Calculated properties

rhombohedral AlZnSbTe in R3m / HSE / calculated energy band gap 2.0 eV
orthorhombic strontium titanium oxide (Sr₂Ti₅O₁₂) in Amm2 / HSE / calculated energy band gap 3.2 eV